compound, space group, measured, method, SOC-corrected r2SCAN band gap [eV]
C₈H₁₈O₁₂U, P1̄, -, r²SCAN + spin-orbit coupling, 2.53
O3 Rh1 Sc1, Cmcm, -, r²SCAN + spin-orbit coupling, 1.66
C₁₈H₂₈N₄O₈, P1̄, -, r²SCAN + spin-orbit coupling, 5.08
Ce1 Mg1 S3, P2₁/m, -, r²SCAN + spin-orbit coupling, 0.06
Ag1 P15, P1̄, -, r²SCAN + spin-orbit coupling, 1.18
C₇H₇N₁₃O₇, P1̄, -, r²SCAN + spin-orbit coupling, 2.43
ordered CsHg₀.₅Cd₀.₅F₃, Fm3̄m, -, r²SCAN + spin-orbit coupling, 2.38
Cu2Ga2TeSe3, C2, -, r²SCAN + spin-orbit coupling, 0.51
AlTaO4, I41md, -, r²SCAN + spin-orbit coupling, 3.18
ordered Ge₀.₅Si₀.₅, C2/m, "Ge0.5Si0.5 (alloy, amorphous): optical gap = 1.45 eV (film, hydrogenated a-Si,Ge:H, about 50 at.% Ge, glow discharge, Tauc plot)", r²SCAN + spin-orbit coupling, 1.10
Ir1 Mg1 Nb1 Zn1, F4̄3m, -, r²SCAN + spin-orbit coupling, 0.15
Na3HgAs, P21/m, -, r²SCAN + spin-orbit coupling, 0.35